Task: estimate the r2SCAN+rVV10 result for amorphous hafnium oxynitride (HfO0.938N0.708) (remark: a learned potential made the glass).
Answer: high-frequency dielectric constant ε∞ 5.79 and total static dielectric constant 26.1